With HSE06 on r2SCAN geometries, we obtain for an O atom (bonded to 2 In and 2 Zn; 3.58 Å from the defect) at an O vacancy holding one H (charge +1; as H on metal; the missing O was bonded to 2 In and 2 Zn; nearest metals Zn at 1.9 Å, In at 2.1 Å, In at 2.3 Å, Zn at 2.9 Å and Zn at 3.5 Å) in In-Zn-O in the amorphous phase (In:Zn at. ratio 1:2) (remark: such values missed their lab check; a learned potential made the glass) a ¹⁷O quadrupole coupling constant (C_Q) of 2.80 MHz.
Calculations on an O atom (bonded to 2 In and 1 Zn; 4.00 Å from the defect) at an O vacancy (charge +2; the missing O was bonded to 3 Ga; nearest metals Ga at 1.7 Å, Ga at 2.1 Å, Ga at 2.7 Å, Ga at 2.7 Å and In at 3.3 Å) in amorphous InGaZnO<sub>4</sub> cooled from the melt at 3 K/ps with LAK on r2SCAN geometries (remark: such values missed their lab check; a learned potential made the glass; includes a lasting rearrangement of the glass) yield a ¹⁷O quadrupole coupling constant (C_Q) of 5.73 MHz.
With LAK on r2SCAN geometries, we obtain for an O atom (bonded to 1 In and 2 Zn; to 1 In and 3 Zn without the defect; 1.82 Å from the defect) at an O vacancy (charge +2; the missing O was bonded to 1 In and 2 Zn; nearest metals In at 2.1 Å, Zn at 2.3 Å, Zn at 3.0 Å, Ga at 3.3 Å and Zn at 3.4 Å) in amorphous indium gallium zinc oxide with an atomic ratio of In:Ga:Zn = 1:3:6 (remark: such values missed their lab check; a learned potential made the glass) a ¹⁷O quadrupole coupling constant (C_Q) of -4.31 MHz.
With LAK on r2SCAN geometries, we obtain for an O atom (bonded to 1 In, 1 Ga and 1 Zn at 1.83 to 2.06 Å) in amorphous indium gallium zinc oxide with an atomic ratio of In:Ga:Zn = 1:1:4 (pristine structure from quench run 3) (remark: such values missed their lab check; a learned potential made the glass) a ¹⁷O quadrupole coupling constant (C_Q) of -3.98 MHz.
Calculations on an O atom (bonded to 3 Ga; 2.93 Å from the defect) at interstitial H (charge -1; as a hydroxyl; nearest metals Ga at 2.6 Å, Ga at 2.6 Å, Ga at 2.8 Å, Ga at 2.9 Å and Ga at 3.1 Å) in amorphous form of Ga<sub>2</sub>O<sub>3</sub> with r2SCAN (remark: such values missed their lab check; a learned potential made the glass; metals trap two of the electrons, and in HSE06 such forms are almost never as stable as charge +1; includes a lasting rearrangement of the glass) yield a ¹⁷O quadrupole coupling constant (C_Q) of 5.98 MHz and an asymmetry parameter of the nuclear quadrupole interaction of 0.29.
Calculations on an O atom (bonded to 2 In and 2 Zn at 1.92 to 2.40 Å) in amorphous indium gallium zinc oxide with an atomic ratio of In:Ga:Zn = 4:1:1 (pristine structure from quench run 2) with r2SCAN with semicore states (remark: such values missed their lab check; a learned potential made the glass) yield a ¹⁷O quadrupole coupling constant (C_Q) of 3.21 MHz.
Calculations on an O atom (bonded to 3 Ga at 1.85 to 2.02 Å) in amorphous indium gallium zinc oxide with an atomic ratio of In:Ga:Zn = 2:2:1 (pristine structure from quench run 5) with r2SCAN (remark: such values missed their lab check; a learned potential made the glass) yield a ¹⁷O quadrupole coupling constant (C_Q) of 4.13 MHz and an asymmetry parameter of the nuclear quadrupole interaction of 0.49.
With r2SCAN, we obtain for an O atom (bonded to 2 In and 1 Ga; 2.94 Å from the defect) at an O vacancy holding one H (charge -1; as H on metal; the missing O was bonded to 3 In; nearest metals Ga at 1.6 Å, In at 2.1 Å, In at 2.1 Å, In at 2.2 Å and In at 3.9 Å) in amorphous indium gallium zinc oxide with an atomic ratio of In:Ga:Zn = 10:1:1 (remark: such values missed their lab check; a learned potential made the glass; it may ionize in a larger cell; metals trap two of the electrons, and in HSE06 such forms are almost never as stable as charge +1) a ¹⁷O quadrupole coupling constant (C_Q) of 4.06 MHz and an asymmetry parameter of the nuclear quadrupole interaction of 0.33.
With r2SCAN, we obtain for an O atom (bonded to 1 In and 2 Ga; 3.22 Å from the defect) at interstitial H (charge -1; as a hydroxyl; nearest metals Zn at 2.4 Å, Zn at 2.5 Å, Zn at 2.8 Å, In at 2.9 Å and Ga at 2.9 Å) in amorphous indium gallium zinc oxide with an atomic ratio of In:Ga:Zn = 1:3:2 (remark: such values missed their lab check; a learned potential made the glass; metals trap two of the electrons, and in HSE06 such forms are almost never as stable as charge +1) a ¹⁷O quadrupole coupling constant (C_Q) of 6.20 MHz and an asymmetry parameter of the nuclear quadrupole interaction of 0.49.
With r2SCAN, we obtain for an O atom (bonded to 1 In and 2 Ga; 3.64 Å from the defect) at interstitial H (charge -1; as a hydroxyl; nearest metals Ga at 2.4 Å, In at 2.5 Å, Ga at 2.8 Å, Ga at 2.9 Å and In at 3.0 Å) in amorphous indium gallium zinc oxide with an atomic ratio of In:Ga:Zn = 1:2:1 (remark: such values missed their lab check; a learned potential made the glass; it may ionize in a larger cell; metals trap two of the electrons, and in HSE06 such forms are almost never as stable as charge +1; includes a lasting rearrangement of the glass) a ¹⁷O quadrupole coupling constant (C_Q) of 4.86 MHz and an asymmetry parameter of the nuclear quadrupole interaction of 0.67.
Calculations on an O atom (bonded to 4 In; 3.55 Å from the defect) at interstitial H (charge +1; as a hydroxyl; nearest metals Ga at 2.4 Å, In at 2.5 Å, Ga at 2.5 Å, In at 2.5 Å and In at 2.6 Å) in In-Ga-O in the amorphous phase (In:Ga at. ratio 3:1) with HSE06 on r2SCAN geometries (remark: such values missed their lab check; a learned potential made the glass; the structure isn't a minimum in HSE06) yield a ¹⁷O quadrupole coupling constant (C_Q) of 1.99 MHz.
With HSE06 on r2SCAN geometries, we obtain for an O atom (bonded to 4 In; 2.94 Å from the defect) at interstitial H (charge -1; as H on metal; nearest metals In at 1.8 Å, In at 1.9 Å, In at 3.2 Å, In at 3.3 Å and In at 3.4 Å) in amorphous form of In<sub>2</sub>O<sub>3</sub> (remark: such values missed their lab check; a learned potential made the glass; usually not the lowest form at this charge; includes a lasting rearrangement of the glass) a ¹⁷O quadrupole coupling constant (C_Q) of -1.15 MHz.
With r2SCAN, we obtain for an O atom (bonded to 3 In at 2.05 to 2.11 Å) in amorphous indium gallium zinc oxide with an atomic ratio of In:Ga:Zn = 5:1:3 (pristine structure from quench run 4) (remark: such values missed their lab check; a learned potential made the glass) a ¹⁷O quadrupole coupling constant (C_Q) of 5.95 MHz and an asymmetry parameter of the nuclear quadrupole interaction of 0.25.
With r2SCAN, we obtain for an O atom (bonded to 3 In and 1 Zn; 3.16 Å from the defect) at interstitial H (charge -1; as a hydroxyl; nearest metals In at 2.6 Å, In at 2.7 Å, Zn at 2.8 Å, Ga at 2.8 Å and Zn at 3.2 Å) in amorphous indium gallium zinc oxide with an atomic ratio of In:Ga:Zn = 2:1:1 (remark: such values missed their lab check; a learned potential made the glass; it may ionize in a larger cell; metals trap two of the electrons, and in HSE06 such forms are almost never as stable as charge +1) a ¹⁷O quadrupole coupling constant (C_Q) of -1.24 MHz and an asymmetry parameter of the nuclear quadrupole interaction of 0.65.
With LAK on r2SCAN geometries, we obtain for an O atom (bonded to 2 In and 1 Ga; to 3 In and 1 Ga without the defect; 2.99 Å from the defect) at interstitial H (charge -1; as a hydroxyl; nearest metals Ga at 2.3 Å, In at 2.5 Å, In at 2.5 Å, In at 2.8 Å and Ga at 2.9 Å) in amorphous indium gallium zinc oxide with an atomic ratio of In:Ga:Zn = 3:1:1 (remark: such values missed their lab check; a learned potential made the glass; it may ionize in a larger cell; metals trap two of the electrons, and in HSE06 such forms are almost never as stable as charge +1; includes a lasting rearrangement of the glass) a ¹⁷O quadrupole coupling constant (C_Q) of 3.71 MHz.
Calculations on an O atom (bonded to 3 In at 2.07 to 2.20 Å) in amorphous indium gallium zinc oxide with an atomic ratio of In:Ga:Zn = 2:1:2 (pristine structure from quench run 1) with r2SCAN (remark: such values missed their lab check; a learned potential made the glass) yield a ¹⁷O quadrupole coupling constant (C_Q) of 4.26 MHz and an asymmetry parameter of the nuclear quadrupole interaction of 0.77.
With r2SCAN, we obtain for an O atom (bonded to 2 In and 2 Zn at 2.03 to 2.15 Å) in amorphous indium gallium zinc oxide with an atomic ratio of In:Ga:Zn = 4:2:3 (pristine structure from quench run 6) (remark: such values missed their lab check; a learned potential made the glass) a ¹⁷O quadrupole coupling constant (C_Q) of 2.97 MHz and an asymmetry parameter of the nuclear quadrupole interaction of 0.19.
Calculations on an O atom (bonded to 2 In and 1 Zn; 3.42 Å from the defect) at an O vacancy (charge 0; the missing O was bonded to 3 In and 1 Zn; nearest metals In at 2.0 Å, In at 2.4 Å, Zn at 2.6 Å, In at 2.8 Å and Zn at 3.4 Å) in In-Zn-O in the amorphous phase (In:Zn at. ratio 1:1) with r2SCAN (remark: such values missed their lab check; a learned potential made the glass) yield a ¹⁷O quadrupole coupling constant (C_Q) of 5.25 MHz and an asymmetry parameter of the nuclear quadrupole interaction of 0.42.
Calculations on an O atom (bonded to 3 In; to 4 In without the defect; 2.84 Å from the defect) at an O vacancy (charge +2; the missing O was bonded to 3 In and 1 Zn; nearest metals In at 2.4 Å, In at 2.5 Å, In at 2.6 Å, Zn at 2.8 Å and In at 3.5 Å) in amorphous indium gallium zinc oxide with an atomic ratio of In:Ga:Zn = 3:1:2 with HSE06 on r2SCAN geometries (remark: such values missed their lab check; a learned potential made the glass) yield a ¹⁷O quadrupole coupling constant (C_Q) of 3.15 MHz.
With r2SCAN with semicore states, we obtain for an O atom (bonded to 3 Ga at 1.86 to 1.90 Å) (the 3rd highest in coupling of 3 such) in Ga-Zn-O in the amorphous phase (Ga:Zn at. ratio 5:1) (pristine structure from quench run 2) (remark: such values missed their lab check; a learned potential made the glass) a ¹⁷O quadrupole coupling constant (C_Q) of 4.61 MHz.
Calculations on an O atom (neighbours Ga at 1.85 Å (which has 4 O), Zn at 2.02 Å (4 O), Zn at 2.03 Å (4 O), Zn at 2.20 Å (4 O); 2.89 Å from the defect) at an O vacancy (charge 0; the missing O was bonded to 2 Ga and 1 Zn; nearest metals Ga at 1.5 Å, Ga at 1.6 Å, Zn at 2.0 Å, Zn at 2.7 Å and Zn at 3.6 Å) in amorphous Ga-Zn oxide (Ga:Zn = 1:2) with r2SCAN (remark: such values missed their lab check; a learned potential made the glass) yield a ¹⁷O quadrupole coupling constant (C_Q) of 3.66 MHz and an asymmetry parameter of the nuclear quadrupole interaction of 0.21.
Calculations on an O atom (bonded to 1 In, 1 Ga and 1 Zn at 1.81 to 2.10 Å) in amorphous indium gallium zinc oxide with an atomic ratio of In:Ga:Zn = 1:1:2 (pristine structure from quench run 1) with r2SCAN with semicore states (remark: such values missed their lab check; a learned potential made the glass) yield a ¹⁷O quadrupole coupling constant (C_Q) of 5.40 MHz.
Calculations on an O atom (bonded to 4 Zn; 2.60 Å from the defect) at interstitial H (charge -1; as H on metal; nearest metals Ga at 1.6 Å, Zn at 2.0 Å, Zn at 2.8 Å, Zn at 2.9 Å and Zn at 3.1 Å) in Ga-Zn-O in the amorphous phase (Ga:Zn at. ratio 1:5) with LAK on r2SCAN geometries (remark: such values missed their lab check; a learned potential made the glass; usually not the lowest form at this charge; includes a lasting rearrangement of the glass) yield a ¹⁷O quadrupole coupling constant (C_Q) of 1.89 MHz.
Calculations on an O atom (bonded to 1 In and 3 Ga; 2.89 Å from the defect) at interstitial H (charge -1; as a hydroxyl; nearest metals Ga at 2.4 Å, In at 2.5 Å, Ga at 2.6 Å, In at 2.6 Å and In at 2.7 Å) in amorphous In-Ga oxide (In:Ga = 2:1) with HSE06 on r2SCAN geometries (remark: such values missed their lab check; a learned potential made the glass; metals trap two of the electrons, and in HSE06 such forms are almost never as stable as charge +1) yield a ¹⁷O quadrupole coupling constant (C_Q) of 2.65 MHz.